| formula | space group | functional | incompressibility [GPa] |
|---|---|---|---|
| Nb6WAl | Cmmm | HSE06 | 189 |
| Cd1 Mg1 O6 Zn4 | Pmm2, No. 25 | PET-OMat-S+D3(BJ) (machine-learned potential) | 125 |
| Tl3GaO4Cl4 | Fmm2 | HSE06+D3(BJ) | 36 |
| Al1 Ga2 Rh3 | P4/mmm, No. 123 | GGA-PBEsol | 212 |
| Bi2 Sc3 Se1 | Immm, No. 71 | PET-OMAD-S (machine-learned potential) | 69 |
| Nb7Au | P4/mmm | GGA-PBEsol | 190 |
| Cd2HgSSe2 | P3m1 | GGA-PBEsol | 54 |
| Al2 Ga1 In1 O6 | R-3, No. 148 | GGA-PBEsol | 172 |
| S1 Te1 Ti1 | P6_3mc, No. 186 | r²SCAN+rVV10 | 33 |
| Ge1 Sc1 Te3 | P-31m, No. 162 | PET-OMat-S+D3(BJ) (machine-learned potential) | 28 |
| BaLa | P-3m1 | HSE06 | 15 |
| MgCd5S4Se2 | Cm | GGA-PBEsol | 57 |